Simulation summary

MoO(acac)2(OH) adsorbed on Mo(111), acac: acetylacetonate / RPBE//rev-vdW-DF2 (remark: the same calculation in rev-vdW-DF2 missed its lab check; close to its periodic image, so may depend on the cell's size) / formation energy w.r.t. Mo(s) + CH4(g) + H2O(g) + H2(g) 8.52 eV
SiH2I adsorbed on Si-terminated Mo3Si(110) precovered with 7.4 Br per nm², 1.35 nm² cell / rev-vdW-DF2 (remark: this method missed its lab check on clean surfaces; the layer rearranges into a higher form than its reference, and a lower one may exist) / formation energy relative to SiH4(g), HI(g) and H2(g) -0.42 eV
CH2 adsorbed on Ru(0001) precovered with 0.6 cymene per nm², 1.59 nm² cell, cymene: p-cymene / optB88-vdW//rev-vdW-DF2 (remark: the same calculation in rev-vdW-DF2 missed its lab check on clean surfaces) / formation energy referenced to gas-phase CH4 and H2 0.55 eV
an O vacancy near the interface of SiO2 on the polar faces of 4H-SiC, 1.7 Å into the amorphous SiO2 from interface 2, the C face, (000-1), of 4H-SiC against SiO2, at a site bonded to 2 Si, Fermi level at the VBM of 4H-SiC, against O2 molecules / HSE (remark: one site in one model; involves a charge that breaks a bond of the interface's own; not checked against measurements) / defect formation energy E_f for q = -1 8.34 eV / defect formation energy E_f for q = -2 11.73 eV
COOH adsorbed on Ir(111) precovered with 1.9 hfac per nm², 1.61 nm² cell, hfac: hexafluoroacetylacetonate / r2SCAN+rVV10//rev-vdW-DF2 (remark: the same calculation in rev-vdW-DF2 missed its lab check on clean surfaces) / formation energy relative to H2O(g), CH4(g) and H2(g) 1.05 eV
near-interface H interstitial in the m-ZrO2(001)/a-SiO2 stack, 0.7 Å into amorphous SiO2 from interface 1, bonded to 1 O at charge +1 and to 1 Si at charge -1, EF at the VBM of monoclinic ZrO2, H2 molecule reference / HISS (remark: one site in one model; not checked against measurements) / defect formation energy E_f for q = 0 2.39 eV / defect formation energy E_f for q = -1 5.24 eV
Al(CH3)F(ads) on NiAl(100) with Al termination / RPBE//rev-vdW-DF2 (remark: the same calculation in rev-vdW-DF2 missed its lab check) / formation energy w.r.t. Al(s) + CH4(g) + HF(g) + H2(g) -1.82 eV
HfCp2 adsorbed on Hf/N-terminated HfN(100) / RPBE//rev-vdW-DF2 (remark: the same calculation in rev-vdW-DF2 missed its lab check) / formation energy with Hf(s), CH4(g) and H2(g) as reference states 12.05 eV
Ni(PF3) on the Ni-terminated (100) surface of δ-Ni2Si (axes b < a < c) bearing 15.3 Si atoms per nm², supercell area of 1.05 nm² / optB88-vdW//rev-vdW-DF2 (remark: the same calculation in rev-vdW-DF2 missed its lab check on clean surfaces) / formation energy w.r.t. Ni(s) + HF(g) + PH3(g) + H2(g) -3.13 eV / adsorption energy difference from the bare surface (positive if weaker) 0.01 eV
interstitial hydrogen in amorphous tin zinc oxide (Sn:Zn = 2:1), site-averaged, EF at the CBM, relative to ½H2 / DD-PBE0 (remark: a learned potential made the glass; not checked against measurements; some of its traps are shallow in r2SCAN, and may ionise in a larger cell) / E^f (q = -1) 0.11 eV
H interstitial near the Si(001) interface with Si2N2O, 5.6 Å into the Si from interface 1, bonded to 2 Si at charge +1 and to 1 Si at charge -1, EF at the Si VBM, vs. H2 molecules / r²SCAN (remark: one site in one model; not checked against measurements) / defect formation energy E_f for q = +1 1.01 eV / defect formation energy E_f for q = 0 1.64 eV
adsorbed SiCH3 on Pt(111) / RPBE//rev-vdW-DF2 (remark: the same calculation in rev-vdW-DF2 missed its lab check) / formation energy relative to CH4(g), SiH4(g) and H2(g) -1.71 eV
Al at the Si site near the SiO2-on-Al0.25Ga0.75N polar-face interfaces, 2.4 Å into the amorphous SiO2 from interface 1, the metal face, (0001), of Al0.25Ga0.75N against SiO2, at a site bonded to 4 O, Fermi level at the VBM of Al0.25Ga0.75N, against fcc Al and Si / r²SCAN (remark: one site in one model; not checked against measurements) / defect formation energy E_f for q = +1 2.98 eV / defect formation energy E_f for q = 0 2.30 eV / defect formation energy E_f for q = -1 1.95 eV
interstitial O near the interface of Al2O3 on cation-terminated In0.5Ga0.5As(001), 0.7 Å into the In0.5Ga0.5As from interface 2, the lower cation-terminated (001) face of In0.5Ga0.5As against Al2O3, bonded to 1 As + 1 In at charge +2, bonded to 1 Al + 1 Ga + 1 In at charge -2, Fermi level at the VBM of In0.5Ga0.5As, against O2 molecules / r²SCAN (remark: one site in one model; not checked against measurements) / defect formation energy E_f for q = +1 -0.76 eV / defect formation energy E_f for q = 0 -1.32 eV
vacant N site near the interface of Si3N4 on both polar faces of GaN, 2.2 Å into amorphous Si3N4 from interface 2 (N face, (000-1), of GaN), site bonded to 3 Si, EF at the GaN VBM, relative to N2 molecules / HSE (remark: one site in one model; its rebonding leaves an atom further out short of a bond; not converged with the cell's size; not checked against measurements) / defect formation energy E_f for q = +2 -2.34 eV
N-precovered (9.6 atoms/nm²) Si termination of tetragonal WSi2(112) with one H adatom added, supercell area of 1.24 nm² / rev-vdW-DF2 (remark: this method missed its lab check on clean surfaces; the surface itself rearranges; the layer has a lower arrangement that the search missed; may include a further rebuilding of the surface) / E_form (ref. H2(g)) -1.41 eV / adsorption energy difference from the bare surface (positive if weaker) -0.84 eV
SiClCH3(ads) on the mixed Mo–Si termination of tetragonal MoSi2(110) / rev-vdW-DF2 (remark: this method missed its lab check) / energy of formation from CH4(g), SiH4(g), HCl(g) and H2(g) -1.71 eV
Si vacancy near the SiO2/Si0.5Ge0.5(001) interface (Si0.5Ge0.5 strained to Si), distance 7.9 Å into Si0.5Ge0.5 from interface 1, 2 Ge + 2 Si coordinated site, EF at VBM of Si0.5Ge0.5, elemental Si reference / HISS (remark: one site in one model; not checked against measurements) / defect formation energy E_f for q = 0 3.83 eV / defect formation energy E_f for q = -1 4.30 eV / defect formation energy E_f for q = -2 5.08 eV
TaCp adsorbed on Si-terminated TaSi2(10-12) precovered with 11.8 Si per nm², supercell area of 1.53 nm² / RPBE//rev-vdW-DF2 (remark: the same calculation in rev-vdW-DF2 missed its lab check on clean surfaces) / formation energy with Ta(s), CH4(g) and H2(g) as reference states 4.52 eV / adsorption energy difference from the bare surface (positive if weaker) -0.19 eV
Ga on Hf's site near the interface of amorphous HfO2 on amorphous InGaZn4O7, 0.4 Å into the amorphous HfO2 from interface 2, at a site bonded to 7 O, Fermi level at the VBM of amorphous InGaZn4O7, against α-Ga and hcp Hf / HSE (remark: one site in one model; a hybrid's energy for a metal is a doubtful reference; not checked against measurements) / defect formation energy E_f for q = +1 5.57 eV / defect formation energy E_f for q = 0 7.61 eV / defect formation energy E_f for q = -1 8.73 eV
O interstitial near the amorphous HfO2/amorphous SiO2 interface, 3.4 Å from interface 2 in a-HfO2, bonded to 2 O for q = +2 and to 4 Hf for q = -2, EF at the VBM of a-HfO2, relative to O2 molecules / r²SCAN (remark: one site in one model; includes a wider rearrangement of the stack; the defect moves or rebonds away from this site; not checked against measurements) / defect formation energy E_f for q = -2 3.34 eV
N on O's site near the interface of amorphous Al2O3 on amorphous InGaZnO4, 6.6 Å into the amorphous InGaZnO4 from interface 2, at a site bonded to 2 Ga + 1 In + 1 Zn, Fermi level at the VBM of amorphous InGaZnO4, against N2 molecules and O2 molecules / HISS (remark: one site in one model; includes a wider rearrangement of the stack; not converged with the cell's size; an unsure charge correction; its depth differs with its charge; not checked against measurements) / defect formation energy E_f for q = +2 0.31 eV
interstitial C atom close to the interface between Al2O3 and 4H-SiC(0001), 1.1 Å into the amorphous Al2O3 from interface 1, the Si face, (0001), of 4H-SiC against Al2O3, bonded to 1 Al + 2 O at charge +2, bonded to 3 Al + 1 O at charge -2, Fermi level at the VBM of 4H-SiC, against graphite / HSE (remark: one site in one model; includes a wider rearrangement of the stack; not checked against measurements) / defect formation energy E_f for q = +1 2.61 eV / defect formation energy E_f for q = 0 4.19 eV
Al(hfac) adsorbed on Al/Cu-terminated η2-CuAl(001) (axes b < c < a), hfac: hexafluoroacetylacetonate / RPBE//rev-vdW-DF2 (remark: the same calculation in rev-vdW-DF2 missed its lab check) / E_form (ref. Al(s), H2O(g), CH4(g), HF(g), H2(g)) 9.72 eV